crystal & symmetry & case & theory & mean electron effective mass [m_e] \\
\hline
Sc$_3$Y$_2$AlN$_6$ & P3m1, #156 & - & AM05 & 0.87 \\
ScLaBiAlO$_6$ & R3, #146 & - & DFT-PBEsol & 0.45 \\
Cu$_2$AlGaO$_4$ & P-31m, #162 & - & PBE+D3 & 0.57 \\
Ga$_2$NCl & - & 2D sheet & GLLB-SC & 0.30 \\